Simulation summary

Q: What does GGA-PBE give for the point defect Pb$_\text{Cd}$ (next to 8 Cd and 2 Sb) in tetragonal Cd$_6$SnSb [P4/mmm] (dopant: Pb, 8.33%) (remark: doubtful: it relaxed to a cell whose proportions differ from the given one's by over 8%)?
A: The density of states within about 0.4 eV of the Fermi level is 0.430 states/eV per atom.

Q: What does r²SCAN give for a freestanding sheet of WTe$_2$ (tungsten ditelluride) (at an in-plane biaxial strain of +1%)?
A: The electron affinity is 3.60 eV.

Q: What does r²SCAN give for orthorhombic AgInBi(100) surface [Imm2] (6.4 Å thick film)?
A: The work function is 3.88 eV.

Task: estimate the GGA-PBE result for the point defect In$_\text{Si}$ in orthorhombic ordered Ge$_{0.75}$Si$_{0.25}$O$_2$ [Cmmm] (substitution level 1/4).
Answer: lattice constant a 6.341 Å, lattice constant b 6.314 Å, lattice constant c 5.784 Å, mean distance from the doped site to its 6 nearest neighbours 2.086 Å and change in volume per atom 3.831 %

Q: What does GGA-PBE give for Hf2Zr6C3N5 [C2]?
A: The density of states within about 0.4 eV of the Fermi level is 0.256 states/eV per atom and the energy of mixing from HfZr3N4 and HfZr3C4 in the I4/mmm structure is -53.63 meV/atom.

Q: What does GGA-PBEsol give for the point defect B$_\text{C}$ (site 1 of 2) in 4H-silicon carbide (substitution level 1/16)?
A: The lattice constant a is 3.087 Å, the lattice constant c is 10.17 Å, the mean distance from the doped site to its 4 nearest neighbours is 1.948 Å and the change in volume per atom is 1.373 %.

Q: What does mBJ give for monoclinic Hg$_4$TiGeSe$_8$ [C2]?
A: The mean electron effective mass is 0.36 m_e.

Task: estimate the r²SCAN result for the point defect O$_\text{N}$ in wurtzite indium nitride (substitution level 1/18).
Answer: substitution energy -2.47 eV

Task: estimate the DFT-LDA result for tetragonal Li$_4$SO [P4/mmm].
Answer: mean electronic relative permittivity 3.627, long-wavelength refractive index (mean over directions) 1.905 and birefringence (extraordinary less ordinary index) 0.010

Task: estimate the r²SCAN result for the (101) surface of Hf2Ga [I4/mcm] (10.4 Å film) (remark: doubtful: it includes the strain energy of another functional's geometry).
Answer: surface energy 1.99 J/m2

Task: estimate the GGA-PBE result for trigonal MgZn$_2$Te$_3$(11$\bar{2}$0) surface [P3m1] (8.9 Å thick film).
Answer: ionization energy 5.43 eV

Q: What does rVV10 give for ThS3 [P21/m]?
A: The bulk modulus is 37 GPa.

Task: estimate the PBE+D3(BJ) result for a freestanding sheet of monoclinic VSn$_4$S$_{10}$ [C2/m] (1L nanosheet).
Answer: formation energy -0.49 eV/atom

Task: estimate the r2SCAN+SOC result for the point defect Mo$_\text{Ti}$ in monoclinic TiTaSi$_4$ [C2] (substitution level 1/5) (remark: doubtful: it includes the strain energy of another functional's geometry).
Answer: substitution energy 1.42 eV

Task: estimate the GGA-PBE result for the neutral point defect V$_\text{As}$ in rhombohedral GaBAsSb [R3m] (28-atom cell, chemical potentials of the pure elements) (remark: doubtful: it includes the strain energy of another functional's geometry).
Answer: formation energy 2.11 eV

Task: estimate the GGA-PBEsol result for Se substituting for Br in Mg2VBr6 [P-31m] (5.56% Se).
Answer: net spin moment of the cell 8 μB and largest spin moment on one atom 2.564 μB

Q: What does SCAN give for rhombohedral Sc$_3$GaO$_6$ [R$\bar{3}$] (remark: doubtful: it includes the strain energy of another functional's geometry)?
A: The formation energy is -3.36 eV/atom.

Task: estimate the DFT-LDA result for a slab model of the (001) surface of Ba$_2$SnO$_4$ (barium orthostannate) (around 13 Å in thickness).
Answer: computed smallest direct gap 2.759 eV

Task: estimate the LAK result for a freestanding sheet of trigonal ZrSn$_3$Se$_8$ [P$\bar{3}$m1] (1L nanosheet) (remark: doubtful: it includes the strain energy of another functional's geometry).
Answer: formation energy -0.54 eV/atom

Task: estimate the r²SCAN result for rhombohedral ordered Mg$_{0.5}$Cd$_{0.5}$Se(11$\bar{2}$0) surface [R3m] (8.6 Å thick film).
Answer: surface energy 0.44 J/m2

Q: What does r²SCAN give for the neutral point defect Bi$_\text{Mn}$ in tetragonal KMnBi [P4/nmm] (supercell of 24 atoms)?
A: The net spin moment of the cell is 4 μB and the largest spin moment on one atom is 4.287 μB.

Task: estimate the PET-OMat-S+D3(BJ) (machine-learned potential) result for rhombohedral BiSb$_3$I$_{12}$ [R3].
Answer: volume 40.8 Å³/atom

Task: estimate the r²SCAN result for tetragonal GdPd$_2$P$_2$(100) surface [I4/mmm] (6.2 Å thick film).
Answer: computed band gap 0.00 eV

Q: What does revTPSS give for a neutral In-on-P antisite in InAl3AsPSb2 [Pmm2] (32-atom cell, from the pure elements) (remark: doubtful: it includes the strain energy of another functional's geometry)?
A: The formation energy is 2.53 eV.